{"formula": "orthorhombic Cs2PdBr3Cl", "sg": "#38", "xc": "r2SCAN", "frequency of the lowest Γ-point optical mode (negative values denote imaginary frequencies) [cm^-1]": 50.92}
{"formula": "Ga5NP3As", "sg": "R3m", "xc": "MACE-MPA-0 (machine-learned potential)", "atomic volume [Å³ per atom]": 19.5}
{"formula": "monoclinic CaAgO2", "sg": "#12", "xc": "AM05", "atomic volume [Å³ per atom]": 13.3}
{"formula": "GaAl3N4", "sg": "Cm", "case": "-0.5% biaxial strain in the (001) plane", "xc": "PET-OMAD-S (machine-learned potential)", "strain energy E_s [meV/atom]": 0.605, "half-trace of the in-plane stress tensor (compression negative) [GPa]": -1.831}
{"formula": "orthorhombic Li2Cu3Ni3", "sg": "#69", "xc": "TM", "atomic volume [Å³ per atom]": 10.8}
{"formula": "orthorhombic GaAl2N3", "sg": "#44", "case": "at 5 GPa", "xc": "PBEsol", "low-frequency dielectric constant": 8.8}
{"formula": "rhombohedral HgMg4STe4", "sg": "#160", "xc": "PET-MAD-S 1.6 (machine-learned potential)", "compression modulus [GPa]": 39}
{"formula": "tetragonal LaYO2H2", "sg": "#115", "case": "1/1 superlattice", "xc": "SevenNet-0 (machine-learned potential)", "compression modulus [GPa]": 121}
{"formula": "tetragonal Ta3Mo5", "sg": "#115", "xc": "r²SCAN+SOC", "atomic volume [Å³ per atom]": 16.4}
{"formula": "cubic FeV", "sg": "#221", "xc": "PBEsol+DMFT", "calculated energy gap [eV]": 0.00}
{"formula": "Li2TlGaTe4", "sg": "I-4", "case": "+2% uniaxial strain along [001]", "xc": "PBEsol+D3(BJ)", "strain energy E_s [meV/atom]": 0.704, "stress along the uniaxial loading direction (positive for tension) [GPa]": 0.401}
{"formula": "orthorhombic InNbO4 (indium niobate)", "sg": "#65", "xc": "Hartree-Fock", "calculated minimum vertical band gap [eV]": 12.30}